Simulation summary

Calculations on TaAg4W3 (No. 229) with GGA-PBE yield a density of states within about 0.4 eV of the Fermi level of 1.081 states/eV per atom.
With BLYP, we obtain for the Au_Pt defect in PtPd2NiSi2 (No. 115) (substitution level 1/4) a density of states within about 0.4 eV of the Fermi level of 0.451 states/eV per atom.
With GGA-PBEsol, we obtain for Hg5S4Te (I-4m2) a lattice constant a of 4.261 Å and a lattice constant c of 29.96 Å.
With PET-OMat-S+D3(BJ) (machine-learned potential), we obtain for the neutral V_Se defect in ordered W0.75Mo0.25S1.75Se0.25 (No. 156) (48-atom supercell, elemental reference states) a formation energy of 2.85 eV.
With PBE+D3(BJ), we obtain for the neutral V_Sb defect in In2GaAs2Sb (No. 156) (24-atom supercell, elemental reference states) a formation energy of 1.30 eV.
With r²SCAN, we obtain for In2GaP2Sb (11-20) (No. 156) (slab thickness = 6.4 Å) an ionization potential of 5.22 eV.
Calculations on a neutral W-on-Ge antisite in WGeSi (I4mm) (27-atom cell) with GGA-PBEsol yield a density of states within about 0.4 eV of the Fermi level of 0.327 states/eV per atom.
With vdW-DF-C09, we obtain for half-Heusler LuAuSn (110) (slab thickness = 7.1 Å) (remark: doubtful: it includes the strain energy of another functional's geometry) a surface energy of 1.64 J/m².
Calculations on Ga substituting for Mg in MgNi2O4 (I41/a) (1 in 4) with GGA-PBE yield a net spin moment of the cell of 8.999 μB and a largest spin moment on one atom of 0.883 μB.
With HSE06@PBE, we obtain for NaCl-type lutetium nitride (001) (slab thickness = 4.7 Å) an electron affinity of 2.10 eV.
With GGA-PBEsol, we obtain for ordered Mg0.25Zn0.625Cd0.125O (No. 6) a formation energy of -1.71 eV per atom.
With LDA, we obtain for the N_O defect (site 3 of 6) in Pb3ZrTi2O9 (No. 25) (substitution level 1/18) (remark: doubtful) a net spin moment of the cell of 0.935 μB and a largest spin moment on one atom of 0.401 μB.